Simulation summary

Q: What does r²SCAN give for ZnCdGa4O8 (F-43m) (remark: doubtful)?
A: The hole effective mass (harmonic mean over directions) is 2.022 mₑ.

Q: What does GGA-PBEsol give for GaRhF6 (R-3) (remark: without LO-TO splitting)?
A: The highest optical phonon frequency at Γ is 615 cm-1.

When SrO (NaCl structure, Fm-3m) is measured, the smallest direct gap is 5.79 eV (2 K, at X).
Task: estimate the HSE result for zinc-blende SrO (F-43m).
Answer: theoretical min. direct gap 4.764 eV

Task: estimate the optB86b-vdW result for Fe2AlSi2 (P-3m1).
Answer: cell volume per atom 12.4 Å³/atom